Crystal  Symmetry  System  Functional  Calculated Eg (direct) [eV]
W3MoO12  I4mm  -2% biaxial strain in the (110) plane  GW (G0W0@r2SCAN)  1.104
Na2K2PoS  #129  -  LDA  1.221